Calculated properties

TiFeCo4 (space group F-43m, no. 216) / PBEsol / net magnetization: 1.21 Bohr magnetons per atom
FePt4Pd3 (space group I4/mmm, no. 139) / LDA / net magnetization: 0.00 Bohr magnetons per atom
ScTiMn4 (space group F-43m, no. 216), spin arrangement: tetrahedral / BLYP / net magnetization: 0.00 Bohr magnetons per atom
MnCo4In3 (space group R-3m, no. 166), +0.5% (0001) biaxial strain / PBEsol / net magnetization: 0.68 Bohr magnetons per atom
Cu2CrGeSe4 (space group I-42m, no. 121), +3% (001) biaxial strain / r2SCAN / net magnetization: 0.50 Bohr magnetons per atom
Ce2IrRh5B2 (space group I4/mmm, no. 139) / optPBE-vdW / net magnetization: 0.03 Bohr magnetons per atom
Mn2CrTe6 (space group C2/m, no. 12), using the V2CrTe6 cell parameters / r2SCAN+rVV10 / net magnetization: 0.96 Bohr magnetons per atom
Y2CoNi (space group P4/mmm, no. 123) / HSE06 / net magnetization: 0.25 Bohr magnetons per atom
MnFe11Co4Pd2Ni2 (space group I4mm, no. 107) / r2SCAN / net magnetization: 2.26 Bohr magnetons per atom
FeZnSn2O6 (space group R3, no. 146) / AM05 / net magnetization: 0.41 Bohr magnetons per atom
Ca3FeRuSe8 (space group R3m, no. 160) / LDA / net magnetization: 0.28 Bohr magnetons per atom
MnPt7 (space group I4/mmm, no. 139), uniaxially strained by +0.75% along [001] / SOGGA11 / net magnetization: 0.00 Bohr magnetons per atom
Co6Ag2FeNi (space group Amm2, no. 38) / r2SCAN / net magnetization: 1.48 Bohr magnetons per atom
Fe3Al2 (space group Fdd2, no. 43) / r2SCAN / net magnetization: 1.42 Bohr magnetons per atom
double perovskite LiLa2RuO6, uniaxially strained by +1% along [100] / PBEsol / net magnetization: 0.30 Bohr magnetons per atom
CrFCl2 (space group Immm, no. 71) / rev-vdW-DF2 / net magnetization: 0.75 Bohr magnetons per atom